Calculated properties

Calculations on the homogeneous gas reaction MoO₂I₂ + H₂ → MoH(O)(OH)I₂ (addition route) with PBE0-D3(BJ)//ωB97X-D3(BJ) (remark: not checked against measurements) yield a heat of reaction ΔH at 298 K of 22.5 kJ/mol.
With r²SCAN-D4//ωB97X-D3(BJ), we obtain for the bimolecular gas-phase exchange WF₆ + SiH₂Cl₂ → WClF₅ + SiH₂ClF (remark: not checked against measurements) a heat of reaction ΔH at 298 K of -6.6 kJ/mol.
Calculations on the gas-phase silylation reaction AlCl₃ + SiH₄ → Al(SiH₃)Cl₂ + HCl with PBE0-D3(BJ)//ωB97X-D3(BJ) (remark: not checked against measurements) yield a heat of reaction ΔH at 298 K of 128.1 kJ/mol.
Calculations on the gas-phase reaction Al(NEt2)3 → AlH(NEt2)2 + EtN=CHMe with PBE0-D3(BJ) (remark: not checked against measurements) yield a heat of reaction at 298 K (ΔH, negative if exothermic) of 152.3 kJ/mol and a molar reaction entropy Δ_rS_m at 298 K and 1 bar of 199 J/(mol K).